First-principles data

[harmonic transition-state theory on rev-vdW-DF2] the reaction BHF2* → BF2* + H* on Mo(111) (remark: this method missed its lab check on barriers; no saddle was found on the path): base-10 logarithm of the forward reaction rate constant in s⁻¹ at 200 °C = 12.7, base-10 logarithm of the forward reaction rate constant in s⁻¹ at 300 °C = 13.0, base-10 logarithm of the forward reaction rate constant in s⁻¹ at 400 °C = 13.1, log10 of the reverse reaction rate per site in s⁻¹ at unit coverages and 300 °C = 11.0, common logarithm of the reaction probability per molecule striking the surface from the gas at 300 °C = 0.0
[harmonic transition-state theory on r²SCAN+rVV10//rev-vdW-DF2] surface reaction RhF3_ads → RhF2_ads + F_ads on single-crystal Rh(111) (remark: the same calculation in rev-vdW-DF2 missed its lab check on barriers; the saddle is mainly another motion than the bond's breaking; the slab's lower magnetic state isn't used): base-10 logarithm of the forward reaction rate constant in s⁻¹ at 200 °C = 7.7, base-10 logarithm of the forward reaction rate constant in s⁻¹ at 300 °C = 8.5, base-10 logarithm of the forward reaction rate constant in s⁻¹ at 400 °C = 9.1, log10 of the reverse reaction rate per site in s⁻¹ at unit coverages and 300 °C = 6.8
[harmonic transition-state theory on rev-vdW-DF2] reaction Al(N(CH3)2)2(CH3)* → Al(N(CH3)2)(CH3)* + N(CH3)2* on Al-terminated γ-TiAl(110) (remark: this method missed its lab check on barriers): base-10 logarithm of the forward reaction rate constant in s⁻¹ at 200 °C = 5.4, base-10 logarithm of the forward reaction rate constant in s⁻¹ at 300 °C = 6.8, base-10 logarithm of the forward reaction rate constant in s⁻¹ at 400 °C = 7.8, log10 of the reverse reaction rate per site in s⁻¹ at unit coverages and 300 °C = 6.1, common logarithm of the reaction probability per molecule striking the surface from the gas at 300 °C = 0.0
[harmonic transition-state theory on r²SCAN+rVV10//rev-vdW-DF2] reaction Ta((CH3)3CNH)N* → TaN* + (CH3)3CNH* on N-terminated ε-TaN(10-11) (remark: the same calculation in rev-vdW-DF2 missed its lab check on barriers; an earlier saddle may be higher): base-10 logarithm of the forward reaction rate constant in s⁻¹ at 200 °C = 5.0, base-10 logarithm of the forward reaction rate constant in s⁻¹ at 300 °C = 6.5, base-10 logarithm of the forward reaction rate constant in s⁻¹ at 400 °C = 7.5, log10 of the reverse reaction rate per site in s⁻¹ at unit coverages and 300 °C = 6.4
[harmonic transition-state theory on r²SCAN+rVV10//rev-vdW-DF2] reaction Co(acac)2* + H* → Co(acac)* + Hacac* on Co/Si-terminated CoSi(100), Hacac: acetylacetone (enol), acac: acetylacetonate (remark: the same calculation in rev-vdW-DF2 missed its lab check on barriers; DFT didn't follow the whole path; the slab's lower magnetic state isn't used): log10 of the forward rate constant in s⁻¹ at 200 °C, per site at unit coverages = -2.5, log10 of the forward rate constant in s⁻¹ at 300 °C, per site at unit coverages = 0.4, log10 of the forward rate constant in s⁻¹ at 400 °C, per site at unit coverages = 2.5
[harmonic transition-state theory on optB88-vdW//rev-vdW-DF2] surface step Si3H8* + F* ⟶ SiH3SiH2SiH2* + HF* on tetragonal WSi2(112) terminated by Si (remark: the same calculation in rev-vdW-DF2 missed its lab check on barriers): log10 of the forward rate constant in s⁻¹ at 200 °C, per site at unit coverages = -9.0, log10 of the forward rate constant in s⁻¹ at 300 °C, per site at unit coverages = -5.4, log10 of the forward rate constant in s⁻¹ at 400 °C, per site at unit coverages = -2.8, log10 of the reverse reaction rate per site in s⁻¹ at unit coverages and 300 °C = 2.4
[harmonic transition-state theory on optB88-vdW//rev-vdW-DF2] O2* → 2 O* on Pt(111) (remark: the same calculation in rev-vdW-DF2 missed its lab check on barriers): base-10 logarithm of the forward reaction rate constant in s⁻¹ at 200 °C = 9.9, base-10 logarithm of the forward reaction rate constant in s⁻¹ at 300 °C = 10.5, base-10 logarithm of the forward reaction rate constant in s⁻¹ at 400 °C = 10.9, log10 of the reverse reaction rate per site in s⁻¹ at unit coverages and 300 °C = -5.2, common logarithm of the reaction probability per molecule striking the surface from the gas at 300 °C = -0.1
[harmonic transition-state theory on RPBE//rev-vdW-DF2] surface reaction CCH2CHC_ads → CCHCHC_ads + H_ads on single-crystal Ru(0001): base-10 logarithm of the forward reaction rate constant in s⁻¹ at 200 °C = 9.1, base-10 logarithm of the forward reaction rate constant in s⁻¹ at 300 °C = 9.8, base-10 logarithm of the forward reaction rate constant in s⁻¹ at 400 °C = 10.3, log10 of the reverse reaction rate per site in s⁻¹ at unit coverages and 300 °C = 6.1